r2SCAN+rVV10 gives O3-NaScO2 (R-3m) a mass density of 3.60 g/cm³, a formation energy ΔEcp relative to the most competing phases of -199 meV/atom and a cohesive energy of 5.92 eV/atom.
r2SCAN+rVV10 gives MgGa2S4 (I-4) a G of 24 GPa and a Young's modulus of elasticity of 62 GPa.
HSE06 hybrid DFT predicts that AsTeBr (C2/m) has a theoretical smallest direct band-gap energy Eg,dir of 1.52 eV.
r2SCAN+D4 predicts that Si2H2S3 (P-421c) has a formation energy per atom of -0.51 eV/atom.
r2SCAN meta-GGA gives LaPtGe (I41md) a G of 33 GPa and a Young's modulus of elasticity of 90 GPa.
r2SCAN meta-GGA predicts that Zr4InC3 (P63/mmc) has a G of 115 GPa and a Young's modulus of elasticity of 278 GPa.
r2SCAN meta-GGA gives the (0001) surface of Zr4PbC3 (R-3m) a surface formation energy of 1.47 J/m2.
r2SCAN meta-GGA predicts that the (10-1) surface of HgIn2Te2 (P21/m) (remark: perhaps lowered by a distortion) has a surface formation energy of 0.21 J/m2.